Simulation summary

BeZnSeTe [Pmm2] by r2SCAN meta-GGA -> first-shell Te bond distance (max.) 2.594 Å
Ca2Y2AgAuTe6 [Amm2], +2% equibiaxial strain in (001) by r2SCAN meta-GGA -> first-shell Te bond distance (max.) 3.335 Å, out-of-plane strain normal to (001) -1.622 %
manganese monotelluride [Cmc21] by GGA-PBEsol -> first-shell Te bond distance (max.) 2.665 Å
Ag4TeS7 [P1] by r2SCAN meta-GGA -> first-shell Te bond distance (max.) 2.392 Å
Ga2STe2 [Imm2], external pressure of 2 GPa by r2SCAN meta-GGA -> first-shell Te bond distance (max.) 2.645 Å, dilatation ΔV/V -6.466 %
AgTlTe [Pnma], +1.6% biaxial strain in the (001) plane by HSE06 hybrid DFT -> first-shell Te bond distance (max.) 3.112 Å, out-of-plane strain normal to (001) -2.230 %
PdAlTe4 [C2/m], -2.4% equibiaxial strain in (001) by r2SCAN meta-GGA -> first-shell Te bond distance (max.) 2.787 Å
MgZn4S3Te2 [Imm2], -2% [100] uniaxial strain by r2SCAN meta-GGA -> first-shell Te bond distance (max.) 2.723 Å, average strain perpendicular to the loading direction 0.568 %
Cu2GeS2Te [Imm2], +2% [010] uniaxial strain by r2SCAN meta-GGA -> first-shell Te bond distance (max.) 2.625 Å, average strain perpendicular to the loading direction -0.524 %
InAlSe2Te [Cm], -0.8% equibiaxial strain in (001) by r2SCAN+D3(BJ) -> first-shell Te bond distance (max.) 2.870 Å, out-of-plane strain normal to (001) 0.460 %
Hf2PtSe3STe2 [Cm], +1% equibiaxial strain in (001) by r2SCAN+D3(BJ) -> first-shell Te bond distance (max.) 2.934 Å, out-of-plane strain normal to (001) -0.673 %
NaLiAu2Pb2Te4 [P2], -3% [100] uniaxial strain by HSE06 hybrid DFT -> first-shell Te bond distance (max.) 2.586 Å, average strain perpendicular to the loading direction 1.352 %